Computed values

Task: estimate the DFT (PBE) result for orthorhombic BaMg$_2$Ag in #63.
Answer: energy of formation -0.21 eV/atom

Task: estimate the r2SCAN+U result for tetragonal molybdenum dioxide.
Answer: largest atomic moment 1.24 μB, magnetisation 0.67 T and size of the spin polarisation at Fermi level 100 %

Task: estimate the vdW-DF-cx result for hexagonal TlLuSe$_2$ in #194.
Answer: theoretical band gap 0.77 eV

Task: estimate the r2SCAN+U result for triclinic Bi$_2$MnCrO$_6$ in #1.
Answer: largest atomic moment 3.36 μB, magnetisation 0.66 T and lead of parallel spins over the best other order 1 meV per magnetic atom